Compound & Theory & Remark & Static dielectric constant \\
\hline
amorphous Hf74Ta18Ge8 oxide & r2SCAN & a learned potential made the glass & 18.074 \\
amorphous Te$_{0.58}$Se$_{0.37}$As$_{0.05}$ & r2SCAN+rVV10 & a learned potential made the glass & 31.1 \\
amorphous Si$_{0.45}$Zn$_{0.29}$Ti$_{0.16}$Al$_{0.1}$O$_{1.66}$ & r2SCAN & a learned potential made the glass & 8.343 \\
amorphous Al$_{0.57}$Si$_{0.2}$B$_{0.16}$Sr$_{0.07}$O$_{1.57}$ & r2SCAN & a learned potential made the glass & 7.613 \\
amorphous indium gallium zinc oxide (Ga/(In+Ga+Zn) = 0.21, Zn/(In+Ga+Zn) = 0.11) & r2SCAN & a learned potential made the glass & 15.164 \\
amorphous Ge23In7S40Se30 & r2SCAN & a learned potential made the glass & 8.390 \\
amorphous gallium tin indium oxide (Sn/(Ga+Sn+In) = 0.4, In/(Ga+Sn+In) = 0.2) & r2SCAN & a learned potential made the glass & 13.851 \\
amorphous silicon calcium aluminum oxynitride (Si$_{0.67}$Ca$_{0.19}$Al$_{0.14}$O$_{0.63}$N$_{0.74}$) & r2SCAN & a learned potential made the glass & 8.705 \\
amorphous Y$_{0.62}$Nb$_{0.38}$O$_{1.88}$ & r2SCAN & a learned potential made the glass & 20.761 \\
amorphous Ta53La47 oxide & r2SCAN & a learned potential made the glass & 21.526 \\
amorphous gallium indium tin oxide (In/(Ga+In+Sn) = 0.33, Sn/(Ga+In+Sn) = 0.3) & r2SCAN & a learned potential made the glass & 13.127 \\
amorphous aluminum yttrium scandium oxynitride (Al$_{0.73}$Y$_{0.17}$Sc$_{0.1}$O$_{0.814}$N$_{0.458}$) & r2SCAN & a learned potential made the glass & 12.923 \\
amorphous silicon aluminum oxynitride (Si$_{0.56}$Al$_{0.44}$O$_{1.55}$N$_{0.153}$) & r2SCAN & a learned potential made the glass & 5.870 \\
amorphous ZrSiHfO$_{x}$ (Zr:Si:Hf = 55:36:9) & r2SCAN & a learned potential made the glass & 13.404 \\
amorphous Hf60Al40 oxynitride with 41% N & r2SCAN & a learned potential made the glass & 17.937 \\
amorphous Hf$_{0.6}$Mg$_{0.23}$Ti$_{0.12}$Si$_{0.05}$O$_{1.77}$ & r2SCAN & a learned potential made the glass & 18.968 \\
amorphous Zn66Hf17Sn17 oxide & r2SCAN & a learned potential made the glass & 14.460 \\
amorphous Ta$_{0.6}$Pb$_{0.27}$Bi$_{0.13}$O$_{1.96}$ & r2SCAN & a learned potential made the glass & 21.018 \\
amorphous aluminum silicon oxynitride (Al$_{0.78}$Si$_{0.22}$O$_{1.424}$N$_{0.124}$) & r2SCAN & a learned potential made the glass & 7.574 \\
glassy Si0.53Ca0.27Al0.2OxNy (N/(N+O) = 0.23) & r2SCAN & a learned potential made the glass & 8.662 \\
amorphous yttrium silicon oxynitride (Y$_{0.56}$Si$_{0.44}$O$_{1.594}$N$_{0.084}$) & r2SCAN & a learned potential made the glass & 11.809 \\
amorphous Si39La31Zr30 oxide & r2SCAN & a learned potential made the glass & 15.253 \\
amorphous Zn61Ga22In17 oxide & r2SCAN & a learned potential made the glass & 12.282 \\
amorphous As$_{0.43}$Te$_{0.3}$Ge$_{0.27}$ & r2SCAN & a learned potential made the glass & 18.781 \\
amorphous Hf$_{0.6}$Sc$_{0.23}$La$_{0.17}$O$_{1.8}$ & r2SCAN & a learned potential made the glass & 20.495 \\
amorphous Sn$_{0.59}$Mg$_{0.21}$Si$_{0.2}$O$_{1.79}$ & r2SCAN & a learned potential made the glass & 11.884 \\
amorphous Si$_{0.74}$Ca$_{0.26}$O$_{1.74}$ & r2SCAN & a learned potential made the glass & 5.758 \\
amorphous Si$_{0.52}$B$_{0.36}$Sr$_{0.12}$O$_{1.7}$ & r2SCAN & a learned potential made the glass & 5.119 \\
amorphous Nb$_{0.61}$La$_{0.39}$O$_{2.11}$ & r2SCAN & a learned potential made the glass & 20.365 \\
amorphous Si$_{0.52}$Y$_{0.19}$Ti$_{0.15}$Al$_{0.14}$O$_{1.83}$ & r2SCAN & a learned potential made the glass & 8.616 \\
amorphous Si52Y40B8 oxynitride with 51% N & r2SCAN & a learned potential made the glass & 12.895 \\
amorphous Zr$_{0.62}$Nb$_{0.38}$O$_{2.19}$ & r2SCAN & a learned potential made the glass & 21.974 \\